Calculations on Ge2O5Sr in P-1, #2 (evaluated at temperature T = 300 K) with r2SCAN meta-GGA yield a κL of 4.8 W/mK, a lattice thermal conductivity κl in the absence of isotopic disorder of 4.9 W/mK, a lattice thermal conductivity κL for 100 nm grains of 3.6 W/mK, a lattice thermal diffusivity of 1.9 mm²/s, a volumetric specific heat at constant volume of 2.56 MJ/(m³ K) and a Cv-weighted anharmonic phonon linewidth as % of frequency of 2.2.

Calculations on CCr2Ga in P63/mmc, #194 (evaluated at temperature T = 600 K) with r2SCAN meta-GGA (remark: metallic, and in good metals electrons carry most of the heat; the lattice part leaves out scattering by electrons, so may be too high) yield a lattice contribution to the thermal conductivity parallel to a of 7.2 W/mK, a κL along b of 7.2 W/mK and a κL along c of 4.6 W/mK.

Calculations on SbTe2Tl in R-3m, #166 (evaluated at temperature T = 300 K) with r2SCAN+rVV10 yield a lattice contribution to the thermal conductivity parallel to a of 1.2 W/mK, a κL along b of 1.2 W/mK and a κL along c of 0.92 W/mK. Measurements on it find a thermal conductivity of 0.6 W/(m K) (α-NaFeO2 type, lattice part).

Calculations on P10Si7Sr in P1, #1 (evaluated at temperature T = 600 K) with r2SCAN meta-GGA yield a κL of 1.1 W/mK, a lattice thermal conductivity κl in the absence of isotopic disorder of 1.1 W/mK, a lattice thermal conductivity κL for 100 nm grains of 1.0 W/mK, a lattice thermal diffusivity of 0.57 mm²/s, a volumetric specific heat at constant volume of 1.93 MJ/(m³ K) and a Cv-weighted anharmonic phonon linewidth as % of frequency of 3.5.

Calculations on O6RuTe2 in P21/c, #14 (evaluated at temperature T = 600 K) with r2SCAN meta-GGA yield a κL of 2.3 W/mK, a lattice thermal conductivity κl in the absence of isotopic disorder of 2.3 W/mK, a lattice thermal conductivity κL for 100 nm grains of 1.8 W/mK, a lattice thermal diffusivity of 0.96 mm²/s, a volumetric specific heat at constant volume of 2.35 MJ/(m³ K) and a Cv-weighted anharmonic phonon linewidth as % of frequency of 3.8.

Calculations on zinc-blende Ge0.5Si0.5 in F-43m, #216 (evaluated at temperature T = 300 K) with r2SCAN meta-GGA yield a κL of 130 W/mK, a lattice thermal conductivity κl in the absence of isotopic disorder of 200 W/mK, a lattice thermal conductivity κL for 100 nm grains of 30 W/mK, a lattice thermal diffusivity of 81 mm²/s, a volumetric specific heat at constant volume of 1.67 MJ/(m³ K) and a Cv-weighted anharmonic phonon linewidth as % of frequency of 0.16.

Calculations on Ba4HfS6 in R-3c, #167 (evaluated at temperature T = 600 K) with r2SCAN+rVV10 yield a κL of 0.95 W/mK, a lattice thermal conductivity κl in the absence of isotopic disorder of 0.95 W/mK, a lattice thermal conductivity κL for 100 nm grains of 0.79 W/mK, a lattice thermal diffusivity of 0.66 mm²/s, a volumetric specific heat at constant volume of 1.45 MJ/(m³ K) and a Cv-weighted anharmonic phonon linewidth as % of frequency of 5.4.

Calculations on BeCu2S4Si in I-42m, #121 (evaluated at temperature T = 300 K) with r2SCAN meta-GGA yield a κL of 10 W/mK, a lattice thermal conductivity κl in the absence of isotopic disorder of 10 W/mK, a lattice thermal conductivity κL for 100 nm grains of 4.8 W/mK, a lattice thermal diffusivity of 4.8 mm²/s, a volumetric specific heat at constant volume of 2.10 MJ/(m³ K) and a Cv-weighted anharmonic phonon linewidth as % of frequency of 2.1.

Calculations on FO2Sb in Cc, #9 (evaluated at temperature T = 600 K) with r2SCAN meta-GGA yield a κL of 6.1 W/mK, a lattice thermal conductivity κl in the absence of isotopic disorder of 6.1 W/mK, a lattice thermal conductivity κL for 100 nm grains of 4.8 W/mK, a lattice thermal diffusivity of 2.0 mm²/s, a volumetric specific heat at constant volume of 3.04 MJ/(m³ K) and a Cv-weighted anharmonic phonon linewidth as % of frequency of 4.3.

Calculations on STa2 in Pbcm, #57 (evaluated at temperature T = 300 K) with r2SCAN meta-GGA (remark: metallic, and in good metals electrons carry most of the heat; the lattice part leaves out scattering by electrons, so may be too high) yield a lattice contribution to the thermal conductivity parallel to a of 8.4 W/mK, a κL along b of 12 W/mK and a κL along c of 4.1 W/mK.

With r2SCAN+rVV10, we obtain for AuBr in P42/ncm, #138 (evaluated at temperature T = 300 K) a lattice contribution to the thermal conductivity parallel to a of 1.1 W/mK, a κL along b of 1.1 W/mK and a κL along c of 0.30 W/mK.

Calculations on Ge2PtS2Te2 in C2/m, #12 (evaluated at temperature T = 600 K) with r2SCAN+rVV10 yield a κL of 5.1 W/mK, a lattice thermal conductivity κl in the absence of isotopic disorder of 5.2 W/mK, a lattice thermal conductivity κL for 100 nm grains of 3.3 W/mK, a lattice thermal diffusivity of 3.0 mm²/s, a volumetric specific heat at constant volume of 1.72 MJ/(m³ K) and a Cv-weighted anharmonic phonon linewidth as % of frequency of 1.7.

With r2SCAN meta-GGA, we obtain for beta-O9P2Zr2 (evaluated at temperature T = 600 K) a κL of 2.9 W/mK, a lattice thermal conductivity κl in the absence of isotopic disorder of 2.9 W/mK, a lattice thermal conductivity κL for 100 nm grains of 2.5 W/mK, a lattice thermal diffusivity of 1.1 mm²/s, a volumetric specific heat at constant volume of 2.70 MJ/(m³ K) and a Cv-weighted anharmonic phonon linewidth as % of frequency of 4.6.

Calculations on ScSe2Tl in R-3m, #166 (evaluated at temperature T = 300 K) with r2SCAN+rVV10 yield a lattice contribution to the thermal conductivity parallel to a of 1.9 W/mK, a κL along b of 1.9 W/mK and a κL along c of 1.4 W/mK.

With r2SCAN+rVV10, we obtain for AsAu2Ba4P in P2/m, #10 (evaluated at temperature T = 300 K) a lattice contribution to the thermal conductivity parallel to a of 1.2 W/mK, a κL along b of 1.4 W/mK and a κL along c of 1.4 W/mK.

Calculations on CrGaMoO6 in P42nm, #102 (evaluated at temperature T = 300 K) with r2SCAN+U yield a lattice contribution to the thermal conductivity parallel to a of 9.1 W/mK, a κL along b of 9.1 W/mK and a κL along c of 7.8 W/mK.